Mg3Rh2Cu [Cmmm]
functional: r²SCAN
plasma frequency: 4.92 eV
root-mean-square Fermi velocity: 8.30 ×10⁵ m/s
bulk resistivity × electron mean free path: 17.6 ×10⁻¹⁶ Ω m²
min. plasma freq.: 3.97 eV
max. plasma freq.: 5.38 eV
ρλ along the most favorable axis: 15.2 ×10⁻¹⁶ Ω m²

tetragonal Li₆Eu₂P₅ [I4/mmm, No. 139]
functional: r²SCAN
plasma frequency: 1.47 eV
root-mean-square Fermi velocity: 2.34 ×10⁵ m/s
bulk resistivity × electron mean free path: 55.0 ×10⁻¹⁶ Ω m²
min. plasma freq.: 1.06 eV
max. plasma freq.: 1.64 eV
ρλ along the most favorable axis: 44.1 ×10⁻¹⁶ Ω m²

Mn2CrVTe6 [R3]
functional: r2SCAN+rVV10
plasma frequency: 1.29 eV
root-mean-square Fermi velocity: 2.31 ×10⁵ m/s
bulk resistivity × electron mean free path: 79.4 ×10⁻¹⁶ Ω m²
min. plasma freq.: 1.13 eV
max. plasma freq.: 1.55 eV
ρλ along the most favorable axis: 58.0 ×10⁻¹⁶ Ω m²

monoclinic Sc₃ZrIn [C2/m, No. 12]
functional: r²SCAN
plasma frequency: 2.47 eV
root-mean-square Fermi velocity: 2.64 ×10⁵ m/s
bulk resistivity × electron mean free path: 23.6 ×10⁻¹⁶ Ω m²
min. plasma freq.: 1.56 eV
max. plasma freq.: 3.51 eV
ρλ along the most favorable axis: 13.3 ×10⁻¹⁶ Ω m²